Simulation summary

crystal; system; theory; remark; oxygen-17 quadrupolar coupling C_Q [MHz]; quadrupolar asymmetry
InGaZnO4 in a low-density amorphous state at 5.53 g/cm³; O atom (bonded to 1 In, 1 Ga and 2 Zn at 1.90 to 2.18 Å), defect-free, quenched sample 7; r2SCAN; "such values missed their lab check; a learned potential made the glass; the sign means little, as η is near 1"; 1.83; 0.95